DFT results

The etch step (*Si)GeH3 + HF(g) → *SiH + GeH3F(g) (HF breaking the last Ge-Si back bond) on Si(111), with one H on each top Si atom (1.15 nm² cell) was studied in transition-state theory on HSE06-D3(BJ)//r2SCAN+rVV10 (remark: r2SCAN+rVV10 missed its lab check on barriers), where its log10 r (r in s⁻¹ per free site) from the gas phase at 1 Torr, 25 °C equals -27.5, its log10 r (r in s⁻¹ per free site) from the gas phase at 1 Torr, 250 °C equals -14.5, its log10 r (r in s⁻¹ per free site) from the gas phase at 1 Torr, 600 °C equals -7.4 and its log10 of the kinetic constant in s⁻¹ for the adsorbed molecule passing over the barrier at 25 °C equals -20.7.